interstitial H in amorphous In-Zn-O with an In/Zn atomic ratio of 1/2, -1 charge state, OH with O bonded to Zn×2 (1.99/2.14 Å) and In (2.39 Å), d(H···O) = 2.13 Å to the next O by DFT-r2SCAN (remark: a learned potential made the glass; this method's wavenumbers just missed their lab check) => ν_O-H (harmonic) 3545 cm⁻¹, O-H bond length 0.975 angstrom, net atomic charge of H from Bader analysis 0.56 e
carbon (C) (Fd-3m), uniaxial deformation normal to the (111) planes, Poisson effect suppressed by HSE06 on r²SCAN geometries (remark: on a coarse k-mesh that may miss the band edges) => band gap at the r2SCAN maximum stress 1.95 eV
amorphous GaZnO_x (Ga/Zn = 2/1), Zn atom (neighbours O at 1.96, 1.99, 1.99 and 2.06 Å; nearest metal Ga at 2.82 Å; 4.5 Å from the defect) at an O vacancy (charge +1; the missing O was bonded to 1 Ga and 2 Zn; nearest metals Zn at 1.5 Å, Ga at 2.0 Å, Zn at 2.8 Å, Ga at 3.0 Å and Zn at 3.1 Å) by LAK on r²SCAN geometries (remark: not checked against measurements; a learned potential made the glass; the isotropic part lacks core polarization; this form is never the stable one in HSE06) => a_iso(⁶⁷Zn) 10.6 MHz, principal ⁶⁷Zn hyperfine coupling constant of smallest magnitude 10.0 MHz, principal value of A(⁶⁷Zn) with the second-largest magnitude 10.1 MHz, ⁶⁷Zn hyperfine principal value (largest in magnitude) 11.8 MHz
fragmentation of surface-bound Ti(cyclo[CCHCHCHCH]) into Ti and cyclo[CCHCHCHCH] adsorbates on aluminum-terminated Al3Ti(110) by r²SCAN+rVV10//rev-vdW-DF2 (remark: the same calculation in rev-vdW-DF2 missed its lab check) => barrier height from the adsorbed reactant to the transition state 2.10 eV
(2×1) reconstruction of clean Si(001), band of the Si-H stretch of SiH bonded to three Si (one mode per cell) at the reacting site after the step AsH3(g) → AsH2* + H* (at the two atoms of one dimer (bare Si and bare Si)), slab model with a cell area of 2.4 nm² by DFT-PBEsol (remark: not checked against measurements; the product may have lower forms) => infrared intensity I_⊥ (per cell, field perpendicular to the surface plane) 10 km/mol
single Cl-for-O substitution in an amorphous oxide with cation composition In:Ga:Zn = 1:3:2, O site originally coordinated by two Ga (1.84, 1.85 Å) and one Zn (1.99 Å), Fermi level at the CBM, referenced to ½Cl2 and ½O2 by HSE06 (relaxed in HSE06) (remark: a learned potential made the glass; not checked against measurements; one site in one model) => charged-state formation energy (q = +1) 2.50 eV
perovskite-structured PbTiO3, (001)-oriented film under +1% biaxial strain, Amm2 phase, pseudocubic axes with a ≤ b by DFT-PBEsol (remark: not checked against measurements; the cell is polar, so this may be a frozen ferroelectric's response) => P_ionic from formal oxidation states 50.2 μC/cm²
an isolated pair of neutral Y and Ag atoms, lowest electronic state found, relative to the separate atoms by scalar-relativistic MP2 (remark: not checked against measurements) => pair interaction energy at an interatomic distance of 1.5 Å 21.95 eV, pair interaction energy at an interatomic distance of 1.6 Å 14.11 eV, pair interaction energy at an interatomic distance of 1.8 Å 5.467 eV, pair interaction energy at an interatomic distance of 2 Å 1.358 eV, pair interaction energy at an interatomic distance of 2.2 Å -0.616 eV, pair interaction energy at an interatomic distance of 2.4 Å -1.520 eV
gaseous ZrCl(NH2)3, name: triamidochlorozirconium by B2GP-PLYP-D3(BJ)//ωB97X-D3(BJ) (remark: not checked against measurements; the ion is at best metastable) => vertical photodetachment energy of the anion 0.88 eV
InGaZnO4 with an amorphous structure, Zn atom (bonded to 4 O at 1.98 to 2.01 Å), quenched sample no. 2, free of defects by r²SCAN with semicore states (remark: such values missed their lab check; a learned potential made the glass) => nuclear quadrupole coupling constant C_Q of ⁶⁷Zn 16.6 MHz
indium(III) phosphide (InP), Ru interstitial defect by r²SCAN+rVV10 with HSE06 band edges (remark: a lower state may be missing; less sure for a partly filled d or f shell) => (0/+1) charge transition level above the VBM 0.83 eV, (0/+1) charge transition level below the CBM 0.59 eV
amorphous InGaZnO_x (In/Ga/Zn molar ratio 1/2/1), O atom (bonded to 3 In and 1 Zn; 2.92 Å from the defect) at an O vacancy holding one H (charge -1; as H on metal; the missing O was bonded to 1 In, 2 Ga and 1 Zn; nearest metals Ga at 1.8 Å, In at 2.0 Å, In at 2.2 Å, Zn at 2.5 Å and In at 3.2 Å) by DFT-r2SCAN (remark: such values missed their lab check; a learned potential made the glass; the structure isn't a minimum in HSE06; metals trap two of the electrons, and in HSE06 such forms are almost never as stable as charge +1) => ¹⁷O quadrupole coupling constant (C_Q) -3.49 MHz, η_Q 0.62